Calculated properties

1. Ge–As–Se glass (32 at.% Ge, 33 at.% As and 35 at.% Se): r²SCAN+rVV10 (remark: a learned potential made the glass) average Z*(As) -0.12 e, average Z*(Ge) 2.05 e, average Z*(Se) -1.70 e
2. Si-Zr-Mg-O-N glass (cation ratio Si:Zr:Mg = 66:19:15, N/(N+O) = 0.35): r²SCAN+rVV10 (remark: a learned potential made the glass) average Z*(Mg) 2.14 e, average Z*(N) -2.38 e, average Z*(O) -2.02 e, average Z*(Si) 3.33 e, average Z*(Zr) 4.53 e
3. Y0.41Zr0.38Hf0.21Ox glass: r²SCAN+rVV10 (remark: a learned potential made the glass) average Z*(Hf) 4.85 e, average Z*(O) -2.50 e, average Z*(Y) 3.84 e, average Z*(Zr) 4.98 e
4. Hf0.7Al0.3Ox glass: r²SCAN+rVV10 (remark: a learned potential made the glass) average Z*(Al) 3.04 e, average Z*(Hf) 4.85 e, average Z*(O) -2.34 e
5. amorphous Hf59Ti41 oxide: r²SCAN+rVV10 (remark: a learned potential made the glass) average Z*(Hf) 5.22 e, average Z*(O) -2.55 e, average Z*(Ti) 4.89 e
6. Si0.48Y0.36Al0.16Ox glass: r²SCAN+rVV10 (remark: a learned potential made the glass) average Z*(Al) 2.81 e, average Z*(O) -1.90 e, average Z*(Si) 3.22 e, average Z*(Y) 3.64 e
7. Si-Al-O-N glass (cation ratio Si:Al = 94:6, N/(N+O) = 0.13): r²SCAN+rVV10 (remark: a learned potential made the glass) average Z*(Al) 2.66 e, average Z*(N) -1.94 e, average Z*(O) -1.68 e, average Z*(Si) 3.20 e
8. amorphous Sn61Ge25In14 oxide: r²SCAN+rVV10 (remark: a learned potential made the glass) average Z*(Ge) 3.73 e, average Z*(In) 3.45 e, average Z*(O) -2.04 e, average Z*(Sn) 4.13 e
9. Si0.7Ti0.21Al0.09Ox glass: r²SCAN+rVV10 (remark: a learned potential made the glass) average Z*(Al) 2.67 e, average Z*(O) -1.75 e, average Z*(Si) 3.38 e, average Z*(Ti) 3.84 e
10. InAlOx glass (In:Al = 60:40): r²SCAN+rVV10 (remark: a learned potential made the glass) average Z*(Al) 2.77 e, average Z*(In) 3.20 e, average Z*(O) -2.02 e
11. amorphous Sn42Zn27Al25Ga6 oxide: r²SCAN+rVV10 (remark: a learned potential made the glass) average Z*(Al) 2.89 e, average Z*(Ga) 2.97 e, average Z*(O) -2.00 e, average Z*(Sn) 3.97 e, average Z*(Zn) 2.17 e
12. Si-Mg-B-O-N glass (cation ratio Si:Mg:B = 53:39:8, N/(N+O) = 0.15): r²SCAN+rVV10 (remark: a learned potential made the glass) average Z*(B) 2.15 e, average Z*(Mg) 2.04 e, average Z*(N) -2.03 e, average Z*(O) -1.74 e, average Z*(Si) 3.08 e
13. amorphous Si oxynitride with 66% N: r²SCAN+rVV10 (remark: a learned potential made the glass) average Z*(N) -2.29 e, average Z*(O) -1.93 e, average Z*(Si) 3.26 e
14. Hf-La-Al-Zr-O-N glass (cation ratio Hf:La:Al:Zr = 37:31:25:7, N/(N+O) = 0.22): r²SCAN+rVV10 (remark: a learned potential made the glass) average Z*(Al) 2.77 e, average Z*(Hf) 4.53 e, average Z*(La) 4.18 e, average Z*(N) -2.95 e, average Z*(O) -2.49 e, average Z*(Zr) 4.74 e
15. GeSiLaOx glass (Ge:Si:La = 85:10:5): r²SCAN+rVV10 (remark: a learned potential made the glass) average Z*(Ge) 3.34 e, average Z*(La) 3.93 e, average Z*(O) -1.71 e, average Z*(Si) 3.32 e
16. In–Te–Se glass (8 at.% In, 20 at.% Te and 72 at.% Se): r²SCAN+rVV10 (remark: a learned potential made the glass) average Z*(In) 3.04 e, average Z*(Se) -0.71 e, average Z*(Te) 1.35 e
17. Al0.66Nb0.27Hf0.07Ox glass: r²SCAN+rVV10 (remark: a learned potential made the glass) average Z*(Al) 3.05 e, average Z*(Hf) 4.98 e, average Z*(Nb) 5.38 e, average Z*(O) -2.12 e
18. amorphous C58Si42 at 2.608 g/cm³: r²SCAN+rVV10 (remark: a learned potential made the glass) average Z*(C) -1.93 e, average Z*(Si) 2.66 e
19. Si0.66Al0.22Ca0.12Ox glass: r²SCAN+rVV10 (remark: a learned potential made the glass; the cells have voids) average Z*(Al) 2.69 e, average Z*(Ca) 2.35 e, average Z*(O) -1.66 e, average Z*(Si) 3.13 e
20. Hf0.54Bi0.28Si0.18Ox glass: r²SCAN+rVV10 (remark: a learned potential made the glass) average Z*(Bi) 4.13 e, average Z*(Hf) 4.97 e, average Z*(O) -2.42 e, average Z*(Si) 3.59 e
21. Sb–Te–Se–S glass (14 at.% Sb, 13 at.% Te, 64 at.% Se and 9 at.% S): r²SCAN+rVV10 (remark: a learned potential made the glass) average Z*(S) -1.39 e, average Z*(Sb) 3.02 e, average Z*(Se) -0.76 e, average Z*(Te) 1.16 e
22. aluminum lanthanum oxide glass (La/(Al+La) = 0.18): r²SCAN+rVV10 (remark: a learned potential made the glass) average Z*(Al) 2.74 e, average Z*(La) 3.95 e, average Z*(O) -1.98 e
23. Hf0.39Al0.32Zr0.29Ox glass: r²SCAN+rVV10 (remark: a learned potential made the glass) average Z*(Al) 2.99 e, average Z*(Hf) 4.91 e, average Z*(O) -2.33 e, average Z*(Zr) 4.95 e
24. Al0.47Si0.35Ba0.18Ox glass: r²SCAN+rVV10 (remark: a learned potential made the glass) average Z*(Al) 2.61 e, average Z*(Ba) 2.59 e, average Z*(O) -1.74 e, average Z*(Si) 3.03 e